Computed values

PBEsol ΔSCF on r2SCAN+rVV10 geometries run on clean MgO(100), surface Mg atom (bonded to 5 O, and to O of the adsorbate; 0.1 Å above the adsorbate-free surface's top heavy atom) beside intact adsorbed EtOH, adsorbed at a surface density of 0.71 × 10¹⁴ per cm² finished: EB(Mg 2p3/2) − EB(substrate Mg 2p3/2) = 0.55 eV